First-principles data

According to HISS, interstitial H near the interface of HfO2 on In-terminated InP(001) (0.1 Å into the amorphous HfO2 from interface 2, the lower cation-terminated (001) face of InP against HfO2, bonded to 1 O at charge +1, bonded to 1 O at charge -1, Fermi level at the VBM of InP, against H2 molecules) (remark: one site in one model; includes a wider rearrangement of the stack; the H stays a proton, with its electrons on the stack's own atoms; not checked against measurements) has a formation energy (charge -1) of 1.65 eV.

According to ωB97M-V//ωB97X-D3(BJ), the gas-phase reaction SiCl(CH3)3 + Si(NH2)3 → Si(CH3)3 + SiCl(NH2)3 (second reactant: a molecular model of a K centre, which is a threefold Si with an unpaired electron; surface modeled: silicon nitride) (remark: not checked against measurements) has a reaction enthalpy at 298 K of -6.0 kJ/mol, a Gibbs energy of reaction at 100 °C and 1 bar of -4.9 kJ/mol, a Gibbs energy of reaction at 200 °C and 1 bar of -4.6 kJ/mol, a Gibbs energy of reaction at 300 °C and 1 bar of -4.4 kJ/mol and a Gibbs energy of reaction at 400 °C and 1 bar of -4.2 kJ/mol.